Simulation summary

## AlB4Ti3 (Pmmm)
r2SCAN results
electrons per atom (filled shells, Ti 3d): 2.9
band centre from the Fermi level (filled shells, Ti 3d): -2.76 eV
electrons per atom (filled shells, Al 3p): 2.2
band centre from the Fermi level (filled shells, Al 3p): -3.83 eV
electrons per atom (filled shells, B 2p): 2.6
band centre from the Fermi level (filled shells, B 2p): -4.85 eV

## Al4BaEuO8 (P-31m)
r2SCAN results
electrons per atom (filled shells, Ba 5p): 5.9
band centre from the valence band top (filled shells, Ba 5p): -15.40 eV
electrons per atom (filled shells, Eu 5d): 0.7
band centre from the valence band top (filled shells, Eu 5d): -7.11 eV
electrons per atom (filled shells, Eu 4f): 7.0
band centre from the valence band top (filled shells, Eu 4f): -0.07 eV